DFT results

Crystal & Symmetry & Theory & Result \\
\hline
Na4Cd2As2O & I4/mmm & HSE06 & calculated bandgap 0.70 eV \\
Re4Se3S5 & P1 & r2SCAN+rVV10 & DOS effective mass of electrons m$_{de}$ 1.31 m₀; effective electron mass m$_n$* in the direction of lowest mass 0.51 m₀; electron effective mass in the heaviest direction 6.23 m₀; energy of the next band above the CBM at the same k-point, relative to the CBM 0.81 eV; valence-band DOS effective mass 2.33 m₀; effective hole mass m$_h$* along the direction of smallest mass 0.90 m₀ \\
half-Heusler ScAuSn & - & r²SCAN & enthalpy of formation -0.85 eV atom⁻¹ \\
rhombohedral ZnCl$_2$ & R3 & r2SCAN+rVV10, for one domain at 0 K & magnitude of the longitudinal piezoelectric coefficient d$_{33}$ along c 6.1 pC/N \\